{"compound": "NaTlSn₂I₆", "space_group": "R3", "method": "r2SCAN+rVV10", "enthalpy of formation [eV atom⁻¹]": -0.7}